First-principles data

According to r2SCAN+rVV10, layered hexagonal phase of AlN with hafnium on 6.25% of the cation sites and a compensating cation-vacancy concentration of 2.08% of those sites, constrained to stay flat (lattice-matched in plane to wurtzite (0001), biaxially strained by -1%, one SQS supercell (Al$_{44}$Hf$_3$N$_{48}$)) (remark: the same calculation in HSE06 missed its lab check) has a theoretical band gap E$_g$ (counting any defect levels) of 3.17 eV.
At the HSE06 level, Pca2₁ HfO$_2$ with Y on 12.5% and W on 6.25% of the cation sites (fully relaxed, single Hf$_{26}$Y$_4$W$_2$O$_{64}$ SQS) (remark: not checked against measurements) shows a theoretical band gap E$_g$ (counting any defect levels) of 3.93 eV.
According to HSE06, (Si, Ce)-codoped t-Hf$_{0.5}$Zr$_{0.5}$O$_2$ (P42/nmc) with dopants on 3.12% and 3.12% of cation sites, respectively (fully relaxed, single Hf$_{15}$Zr$_{15}$SiCeO$_{64}$ SQS) (remark: not checked against measurements; the tetragonal cell is distorted, and is tetragonal only on average) has a theoretical band gap E$_g$ (counting any defect levels) of 4.20 eV.
According to HSE06 on r2SCAN+rVV10 geometries, non-polar orthorhombic Hf$_{0.75}$Zr$_{0.25}$O$_2$ (space group Pbcn) doped with 6.25 cat.% La and charge-balanced by oxygen vacancies on 1.56% of oxygen sites (fully relaxed, single Hf$_{23}$Zr$_7$La$_2$O$_{63}$ SQS) (remark: not checked against measurements) has a theoretical band gap E$_g$ (counting any defect levels) of 4.91 eV.
At the DD-PBE0 on r2SCAN+rVV10 geometries level, an anatase-based superlattice with TiO$_2$ and SiO$_2$ layers parallel to the (100) plane (2 cation layers alternating with 2, no applied stress, P2/m space group) (remark: not checked against measurements) shows a theoretical band gap E$_g$ of 5.03 eV.
According to r2SCAN+rVV10, (Ca, Ta)-codoped t-ZrO$_2$ (P42/nmc) with dopants on 6.25% and 12.5% of cation sites, respectively (fully relaxed, single Zr$_{26}$Ta$_4$Ca$_2$O$_{64}$ SQS) (remark: not checked against measurements) has a theoretical band gap E$_g$ (counting any defect levels) of 4.16 eV.
According to HSE06 on r2SCAN+rVV10 geometries, layered hexagonal (held flat) GaN with In on 8.33% of the cation sites (clamped to the wurtzite phase's (0001) plane at +2% biaxial strain, one quasi-random Ga44In4N48 cell) (remark: this method missed its lab check) has a theoretical band gap E$_g$ (counting any defect levels) of 2.73 eV.
According to LDA, a bilayer of GaSe-type GaInS2 (S-In-Ga-S from the bottom) on HfSe2 in AbC AccA stacking (stacking sequence read from the bottom up, capital letters denote anions, lattice-matched by strain) (remark: not checked against measurements) has a theoretical band gap E$_g$ of 0.25 eV.